Simulation summary

According to DFT-r2SCAN, Al substituting for Ga (site 4 of 4) in HgGa4Sb4Se (R3m) (1 in 16) has a lattice constant a of 4.344 Å, a lattice constant c of 53.21 Å, a mean distance from the doped site to its 4 nearest neighbours of 2.668 Å and a change in volume per atom of 0.134 %. At the HISS level, the (100) surface of Sr2CdSb2 (Cmc21) (4.7 Å film) shows a computed band gap of 1.10 eV.